Simulation summary

We ran rev-vdW-DF2 on Hf2N2BrI [Pmm2] and found that its shear modulus (Hill average) is 29.41 GPa, its Young's modulus (Hill average) is 71.51 GPa and its Poisson's ratio (Hill average) is 0.216. We ran PET-OMat-S (machine-learned potential) on NbPt [No. 62] (fixed NbCo cell) and found that its shear modulus (Hill average) is 122.8 GPa, its Young's modulus (Hill average) is 338.6 GPa, its Poisson's ratio (Hill average) is 0.378, its longitudinal speed of sound in a polycrystal is 6.121 km/s, its transverse speed of sound in a polycrystal is 2.709 km/s and its elastic Debye temperature is 375.2 K.